* tetragonal Li₂BaSiTe₄(100) surface (I4̄2m), 7.5 Å thick film: SOGGA conduction band minimum below the vacuum level 3.82 eV
* tetragonal Ba₃Y₂O₆ (barium yttrium oxide) (I4/mmm), (101) face, 4.3 Å thick film: hybrid DFT (HSE06) conduction band minimum below the vacuum level 1.19 eV
* orthorhombic CaHOF(100) surface (Pmn2₁), 8.8 Å thick film: DFT-PBEsol conduction band minimum below the vacuum level 1.33 eV
* monoclinic LiMnF₄ (lithium manganese fluoride) (P2₁/c), (010) face, 4.6 Å thick film: hybrid DFT (HSE06) conduction band minimum below the vacuum level 4.54 eV
* Hf3S5Te (P31m), sheet, 2 layers: HSE12 conduction band minimum below the vacuum level 4.74 eV
* orthorhombic Bi₂OSF₂(110) surface (Pmc2₁), 10.3 Å thick film: DFT (LDA) conduction band minimum below the vacuum level 4.63 eV
* rhombohedral Pb₂Sn₂S₃Se(101̄0) surface (R3̄m), 4.8 Å thick film: DFT-PBEsol conduction band minimum below the vacuum level 4.07 eV
* trigonal NaAg₂TlSe₂ (sodium silver thallium selenide) (P3̄m1), (112̄0) face, 4.5 Å thick film: HISS+SOC conduction band minimum below the vacuum level 2.93 eV
* monoclinic Sc₂Ga₃AlN₆ (scandium gallium aluminum nitride) (C2/m), (100) face, 13.6 Å thick film: DFT-PBEsol conduction band minimum below the vacuum level 3.21 eV
* orthorhombic MgHg₄SeTe₄(100) surface (Imm2), 4.6 Å thick film: AM05 conduction band minimum below the vacuum level 3.50 eV
* CdSnSb₂ (cadmium tin antimonide), (110)-cut slab, thickness: approx. 14 Å: HSEsol conduction band minimum below the vacuum level 4.33 eV
* GeS, sheet: optPBE-vdW (remark: doubtful) conduction band minimum below the vacuum level 4.13 eV
* gamma-H4NBr (P4/nmm), sheet, 2 layers: DFT (LDA) conduction band minimum below the vacuum level 3.05 eV
* hexagonal HfTe (hafnium telluride) (P6̄m2), (112̄0) face, 7.4 Å thick film: DFT (LDA) conduction band minimum below the vacuum level 3.81 eV
* monoclinic Ba₄PoI₄(110) surface (C2/m), 9.2 Å thick film: DFT (r2SCAN) conduction band minimum below the vacuum level 2.38 eV
* tetragonal PbFI (P4/nmm), 2D sheet, 1-layer slab: DFT (LDA) conduction band minimum below the vacuum level 4.61 eV